compound	symmetry	functional	sizes of the largest moments within atomic spheres (Co) [μB]	sizes of the largest moments within atomic spheres (Ni) [μB]	sizes of the largest moments within atomic spheres (F) [μB]
CoNiKF₆	C2, monoclinic	HSE06	3.21	1.76	0.14